Computed values

crystal  symmetry  system  theory  result
Mn$_{5}$SiB$_{2}$  I4/mcm  -  DFT (r2SCAN)  crystallographic density D$_{x}$ 6.64 g/cc; signed distance to the hull of all other phases (positive above) 28 meV per atom; energy of cohesion 4.50 eV atom⁻¹; density of states at the Fermi level 0.52 per eV per atom
Ga$_{6}$TiLi  P4/mmm  (113) facet  DFT (r2SCAN)  vacuum work function 4.12 eV
cubic magnesium dioxide  -  -  Boltzmann equation in r2SCAN  fractional contribution of intermode tunnelling to κ$_{ph}$ at T = 300 K from the phonon Boltzmann equation in r2SCAN 2.30 %; max-to-min anisotropy ratio of the phonon thermal conductivity at 300 K from r²SCAN BTE calculations 1.00; lattice thermal conductivity along the least conductive direction at 300 K (BTE, r2SCAN) 39.42 W/mK; mean relative phonon linewidth at 300 K (BTE, r2SCAN) 0.77 %; lattice thermal conductivity (κ$_{xx}$ + κ$_{yy}$ + κ$_{zz}$)/3 at 300 K in r2SCAN 39.42 W/mK
Pb3Sn  P-4m2  -  r2SCAN+rVV10  calculated band gap 0.00 eV
titanium diantimonide (TiSb$_{2}$)  I4/mcm  -  Meep, on r2SCAN  WGP extinction ratio at 365 nm 43.2 dB; wire-grid polarizer transmittance at 365 nm 64 %
SnIn$_{3}$O$_{6}$  R$\bar{3}$  -  DFT (r2SCAN)  twice the first moment of the Eliashberg function α²F(ω) in r2SCAN 511 meV²; logarithmic average phonon frequency ω$_{log}$ in r2SCAN 38.7 meV
Cd$_{2}$Ag$_{3}$Ba  P6/mmm  (21$\bar{3}$2) facet  DFT (r2SCAN)  vacuum work function 3.22 eV
YZr2N3  I4/mmm  -  DFT (r2SCAN)  crystallographic density D$_{x}$ 6.77 g/cc; signed distance to the hull of all other phases (positive above) 46 meV per atom; energy of cohesion 6.90 eV atom⁻¹; density of states at the Fermi level 0.25 per eV per atom
Sr4BiNTe  P4/nmm  temperature: 600, bands: hse06, carriers: holes, doping: 19  phonons at Γ and the response to a field (r2SCAN+rVV10)  static permittivity entered in the AMSET transport calculation 16.6; effective polar optical phonon energy 23 meV
In$_{4}$IrLa  Cmcm  -  r2SCAN+rVV10  spectral width of the hyperbolic region 0.00 eV; chroma √(a*² + b*²) 3; L* value 79.5; red–green coordinate a* 2; yellowness (b*) 2; minimum plasma frequency over polarization directions 3.07 eV
ordered Ba$_{0.5}$Sr$_{0.5}$ZrO$_{3}$  Cmmm  -  hybrid DFT (HSE06)  calculated lowest direct bandgap 4.97 eV
MnRb$_{3}$O$_{3}$  P2$_{1}$/c  -  DFT (r2SCAN)  net spin moment 0.00 μB per atom